Computed values

| Formula | Symmetry | Functional | Remark | Result |
|---|---|---|---|---|
| In<sub>3</sub>ScTl<sub>4</sub>Se<sub>8</sub> | R-3m, No. 166 | r²SCAN+rVV10 | - | enthalpy of formation -0.8 eV/atom |
| Zr<sub>7</sub>C<sub>6</sub> | R-3, No. 148 | PBEsol | - | theoretical density 6.59 g cm⁻³; energy above the convex hull of competing phases -10 meV/atom; density of states at the Fermi level 0.18 per eV per atom |
| Al3AsP2 | Cmc21 | r2SCAN | - | optical dielectric constant calculated with r2SCAN 7.67 |
| 3R beta-CuSCN | R3m, No. 160 | r2SCAN | - | enthalpy of formation 0.1 eV/atom |
| Zr<sub>3</sub>SrC<sub>2</sub>N<sub>2</sub> | R-3m, No. 166 | r2SCAN | - | calculated band gap 0.0 eV |
| GeTe<sub>2</sub> | P2<sub>1</sub>/c, No. 14 | r²SCAN+D4 | - | theoretical density 5.22 g cm⁻³; energy above the convex hull of competing phases 17 meV/atom |
| Ca<sub>9</sub>As<sub>2</sub>Se<sub>6</sub> | P-31m, No. 162 | r2SCAN | - | enthalpy of formation -2.0 eV/atom |
| beta-Mn<sub>2</sub>GeO<sub>4</sub> | - | r²SCAN+U | - | maximum local magnetic moment 4.23 μB; saturation magnetic polarisation J<sub>s</sub> 0.00 T; magnetic energy difference ΔE = E<sub>other</sub> − E<sub>FM</sub> (lowest-energy other order) -50 meV per magnetic atom |
| Cu3Cr2IrO6 | C2/m | HSE06 | - | calculated minimum direct energy gap 3.19 eV |
| ThY<sub>2</sub>SiON<sub>4</sub>(001) slab | Fmm2, No. 42 | r2SCAN | may be polar | surface energy γ 1.8 J/m2 |
| Mg4Co7P6 | Im-3m | r2SCAN | - | atomic volume 12 A^3/atom |
| Al<sub>3</sub>CuTeS<sub>4</sub> | P1, No. 1 | the study of doping limits (r²SCAN, against HSE06's band edges) | - | lowest Fermi level attainable by p-type doping, referenced to the VBM 1.04 eV; depth of the n-type pinning level below the bottom of the conduction band 1.19 eV; lower of the n-type and p-type doping limits 1.04 eV |